First-principles data

Within PBE+D3(BJ), B1 Mg1 Na1 O3 (space group C2/c, no. 15) ([100] axis strained uniaxially by +1%) is found to have an effective mass of electrons of 0.46 m_e. beta-K2Hg3Ge2S8 was studied in PBEsol, where its effective mass of electrons equals 0.39 m_e. lanthanum lutetium oxide (space group R-3c, no. 167) (12 GPa) was studied in revPBE+D3(BJ), where its effective mass of electrons equals 0.64 m_e. Within mBJ, Pb2Zn2TeSe3 (space group Fmm2) (remark: doubtful) is found to have an effective mass of electrons of 0.37 m_e. A freestanding sheet of ordered InSe0.5S0.5 (+1% in-plane uniaxial strain perpendicular to the shortest lattice vector) was studied in PBEsol, where its effective mass of electrons equals 0.20 m_e. Within PBEsol, titanium orthosilicate (space group P2/c, no. 13) (remark: doubtful) is found to have an effective mass of electrons of 2.11 m_e. Within PBE, Al3B2P2As3 (space group R3m) (remark: doubtful) is found to have an effective mass of electrons of 0.15 m_e. Within LDA, O2 Sn1 Zn1 (space group Cm, no. 8) is found to have an effective mass of electrons of 0.22 m_e.